CuNiAl (I4mm) / PBE / volume: 12.2 Å³/atom
1T-PtSSe / PBE+D3(BJ) / volume: 18.3 Å³/atom